{"compound": "2H-LiNbSe2", "space_group": "P63/mmc", "method": "HSE06", "calculated minimum vertical gap between the valence and conduction bands [eV]": 1.70}
{"compound": "monoclinic TlGeI2Br", "space_group": "Cm", "method": "HSE06", "calculated minimum vertical gap between the valence and conduction bands [eV]": 1.01}